DFT-LDA predicts that Ni_Cu in Hf₃Cu [P4/mmm] (substitution level 1/8) (remark: doubtful: it includes the strain energy of another functional's geometry) has a substitution energy E_sub of -0.7 eV.
rev-vdW-DF2 gives the (101) TiTa₂Ru₅Al₂ surface [P4/mmm] (12.1 Å thick) an E_vac − E_F of 4.2 eV.
SOGGA predicts that the (010) AuAg₃ surface [C2/m] (8.6 Å thick) has a DOS near E_F (about ±0.2 eV) of 0.310 states/eV per atom.
HSE gives a neutral Ga-on-I antisite (next to 2 Ga, 3 K and 1 Na) in K2NaGaI4 [P2/m] (32-atom cell, from the pure elements) an energy of formation of 4.3 eV.